DFT results

According to HSE06, Ti3SnO8 [P-4m2] has a volume of 12 Å³ per atom. At the PBEsol level, ZrRhSi [P-62m, no. 189] shows a volume of 16 Å³ per atom. At the r²SCAN level, Y<sub>3</sub>AgCuAuTe<sub>6</sub> [P3, no. 143] shows a shear modulus of 18 GPa and a Young's modulus of 48 GPa. According to r²SCAN, Mg<sub>4</sub>GeP<sub>4</sub> [P-43m, no. 215] has a density of 2.48 g/cm³, an energy above competing phases of 304 meV/atom, a cohesive energy of 3.03 eV/atom and a states at Fermi level of 0.19 per eV per atom. According to r2SCAN+rVV10, for the best-conducting or the mean polarisation, Th<sub>2</sub>SBr<sub>2</sub> [R-3m, no. 166] (remark: above a zero of ε1 at 2.33 eV that is too damped to count) has an energy of the lowest plasmon for the best-conducting or the mean polarisation of 13.77 eV. According to r²SCAN, LiCaMgAsTe [P3m1] has a magnetic moment of 0.0 μB per atom. At the r2SCAN+rVV10 level, SnSb<sub>2</sub> [P4/nmm, no. 129] shows a magnetic moment of 0.0 μB per atom. According to r²SCAN, NaMg6InO8 [Fm-3m] (carriers: electrons, per-atom: 0.05) has a superconducting temperature with 0.05 electrons per atom in r2SCAN of 8.4 K, a superconducting temperature by anisotropic theory with 0.05 electrons per atom in r2SCAN of 8.6 K, an electron-phonon coupling λ with 0.05 electrons per atom in r2SCAN of 0.62 and a logarithmic mean energy of the phonons that couple with 0.05 electrons per atom in r2SCAN of 30.4 meV. At the r2SCAN+rVV10 level, CaIr<sub>4</sub>Sn<sub>2</sub>Sb<sub>9</sub>As [P1, no. 1] shows a magnetic moment of 0.0 μB per atom. At the HSEsol level, BiScO3 [R3c] shows a magnetic moment of 0.0 μB per atom. According to r2SCANh, In<sub>18</sub>O<sub>19</sub> [Imm2, no. 44] has a density of 5.96 g/cm³ and an energy above competing phases of 42 meV/atom. At the Boltzmann equation in the hybrid HSE06 level, Sr<sub>5</sub>Bi<sub>2</sub>O<sub>2</sub> [P4/mmm, no. 123] (temperature: 300) shows a mean lattice thermal conductivity at 300 K by the Boltzmann equation in HSE06 of 1.97 W/(m K), a lattice thermal conductivity in its worst direction at 300 K by the Boltzmann equation in HSE06 of 1.79 W/(m K), a ratio of the best direction's lattice thermal conductivity to the worst's at 300 K by the Boltzmann equation in HSE06 of 1.14, a mean width of the phonons, as a share of their frequency, at 300 K by the Boltzmann equation in HSE06 of 5.71 % and a share of the lattice thermal conductivity that is tunnelling between modes at 300 K by the Boltzmann equation in HSE06 of 8.69 %.